Relaxed structures from a DFT study of Mo(PhEt)2 adsorbed on Mo(111)

They can include metastable forms and reference structures, such as a clean host or a free molecule. Learned potentials proposed many of the starting structures, and made any amorphous part.

A slab (C16H20Mo109), relaxed in rev-vdW-DF2 with the first 54 atoms held:
145
Lattice="13.3588 0 0 -6.6794 11.5691 0 0 0 30" pbc="T T F"
Mo 0 2.571 6
Mo 4.453 2.571 6
Mo 8.906 2.571 6
Mo -2.226 6.427 6
Mo 2.227 6.427 6
Mo 6.679 6.427 6
Mo -4.453 10.284 6
Mo 0 10.284 6
Mo 4.453 10.284 6
Mo 2.227 1.286 6.909
Mo 6.679 1.286 6.909
Mo 11.132 1.286 6.909
Mo 0 5.142 6.909
Mo 4.453 5.142 6.909
Mo 8.906 5.142 6.909
Mo -2.226 8.998 6.909
Mo 2.226 8.998 6.909
Mo 6.679 8.998 6.909
Mo 0 0 7.818
Mo 4.453 0 7.818
Mo 8.906 0 7.818
Mo -2.227 3.856 7.818
Mo 2.226 3.856 7.818
Mo 6.679 3.856 7.818
Mo -4.453 7.713 7.818
Mo 0 7.713 7.818
Mo 4.453 7.713 7.818
Mo 0 2.571 8.727
Mo 4.453 2.571 8.727
Mo 8.906 2.571 8.727
Mo -2.226 6.427 8.727
Mo 2.227 6.427 8.727
Mo 6.679 6.427 8.727
Mo -4.453 10.284 8.727
Mo 0 10.284 8.727
Mo 4.453 10.284 8.727
Mo 2.227 1.286 9.636
Mo 6.679 1.286 9.636
Mo 11.132 1.286 9.636
Mo 0 5.142 9.636
Mo 4.453 5.142 9.636
Mo 8.906 5.142 9.636
Mo -2.226 8.998 9.636
Mo 2.226 8.998 9.636
Mo 6.679 8.998 9.636
Mo 0 0 10.545
Mo 4.453 0 10.545
Mo 8.906 0 10.545
Mo -2.227 3.856 10.545
Mo 2.226 3.856 10.545
Mo 6.679 3.856 10.545
Mo -4.453 7.713 10.545
Mo 0 7.713 10.545
Mo 4.453 7.713 10.545
Mo 0.004 2.576 11.467
Mo 4.457 2.571 11.464
Mo 8.903 2.572 11.464
Mo -2.229 6.428 11.467
Mo 2.217 6.424 11.465
Mo 6.68 6.424 11.461
Mo -4.45 10.276 11.469
Mo -0.003 10.287 11.464
Mo 4.456 10.283 11.46
Mo 2.227 8.999 12.34
Mo 2.237 1.284 12.395
Mo 6.686 1.281 12.401
Mo 11.137 1.287 12.398
Mo 0 5.149 12.402
Mo 4.45 5.144 12.391
Mo 8.901 5.141 12.391
Mo -2.216 8.997 12.359
Mo 6.683 8.985 12.398
Mo 0.016 0.003 13.293
Mo 2.229 3.855 13.297
Mo 6.675 3.851 13.302
Mo 11.133 3.852 13.297
Mo -4.438 7.716 13.303
Mo -0.034 7.745 13.291
Mo 4.437 7.71 13.271
Mo -2.216 11.552 13.29
Mo 2.225 11.565 13.285
Mo -2.203 6.42 14.214
Mo 2.197 6.438 14.232
Mo -4.439 10.271 14.221
Mo 0 10.278 14.217
Mo 4.464 10.274 14.192
Mo 0.003 2.586 14.268
Mo 4.459 2.559 14.266
Mo 8.915 2.562 14.27
Mo 6.652 6.425 14.252
Mo 2.258 1.268 15.028
Mo 6.698 1.265 15.039
Mo 11.131 1.27 15.017
Mo 8.898 5.149 15.017
Mo -0.009 5.184 15.03
Mo 4.435 5.165 15.019
Mo 2.232 9.015 14.985
Mo 6.672 8.983 15.028
Mo -2.267 9.009 15.112
Mo 0.04 0.018 15.725
Mo 11.127 3.839 15.742
Mo 2.237 3.856 15.736
Mo 6.677 3.863 15.746
Mo 4.498 0.043 15.842
Mo 8.838 7.621 15.789
Mo 4.334 7.717 15.815
Mo 2.246 11.485 15.807
Mo 0.104 7.786 15.987
C -2.657 8.408 17.253
C -2.81 9.865 17.331
H -3.845 10.211 17.428
H 4.435 10.959 17.35
H 5.274 8.64 17.499
H -3.569 7.853 17.644
Mo 2.052 8.987 17.624
H -2.139 5.752 17.651
C -1.402 7.757 17.671
H 9.701 1.146 18.038
C 4.296 8.886 18.008
C 3.909 10.263 18.02
C -1.785 10.665 17.987
H 0.4 5.571 18.1
C -0.324 8.655 18.175
C -1.601 6.414 18.366
C -0.612 10.048 18.405
H 4.621 0.053 18.454
H 7.303 1.061 18.686
C -0.359 5.7 18.892
H 3.945 6.908 18.901
C 3.653 7.96 18.896
C 2.914 10.766 18.922
C 9.426 0.697 19.019
H 0.277 8.19 18.975
H 0.046 10.604 19.066
H -2.309 6.568 19.209
H -0.624 4.7 19.265
C 8.072 1.253 19.45
H 8.143 2.345 19.57
H 10.211 1.062 19.71
H 0.11 6.247 19.726
C 2.678 8.451 19.795
C 2.322 9.833 19.81
H 7.732 0.84 20.412
H 2.152 7.755 20.45
H 1.541 10.16 20.498
